{"formula": "a-HfO2 (6.7 OH/nm²)", "case": "reaction HfCl4 → HfCl3* + Cl* at a full inhibitor layer of 1-hexyne (bound by BuCCH + OH* → C6H9* + H2O; 5.0 per nm²), less one molecule per cell,, 1.19 nm² supercell, gas pressure 10 Pa", "xc": "transition-state theory on ωB97M-V//r²SCAN+rVV10", "remark": "not checked against measurements; from a constrained structure, not a true saddle; one patch of a glass that a learned potential made; the product can fall back, so it assumes a further step that takes 1 s; the top may be a constrained point on the way into the layer; with estimated vibrations", "log10 of the net rate per site in s⁻¹, ignoring competing reactions (150 °C)": 1.8, "log10 of the net rate per site in s⁻¹, ignoring competing reactions (250 °C)": 1.3, "log10 of the net rate per site in s⁻¹, ignoring competing reactions (350 °C)": -0.1}